crystal; space group; case; functional; mean nearest-neighbor separation [Å]; extent of the slab's atomic coordinates along the surface normal [Å]; minimum interatomic distance [Å]
(11-20) PbCdS2 surface; No. 166; 8.0 Å slab; DFT (PBEsol); 2.567; 6.510; 2.497
(001) Fe3Ni2 surface; No. 71; 13.3 Å slab; DFT (PBE); 2.452; 11.87; 2.415
(100) Al3PSb2 surface; No. 44; 10.5 Å slab; DFT (PBEsol); 2.454; 9.080; 2.320
(100) CoNiAl2 surface; No. 4; 13.8 Å slab; DFT (PBE); 2.402; 12.28; 2.354
(010) Nb3CN2 surface; No. 71; 8.9 Å slab; DFT (PBE); 2.160; 7.020; 2.102
(010) brookite TiO2 surface; -; 4.6 Å slab; DFT (PBEsol); 1.824; 3.927; 1.809
(100) tetragonal YOF surface; No. 129; 3.8 Å slab; r2SCAN meta-GGA; 2.147; 1.996; 2.111
(11-20) CdZnTe2 surface; No. 156; 6.8 Å slab; DFT (PBE); 2.683; 5.030; 2.610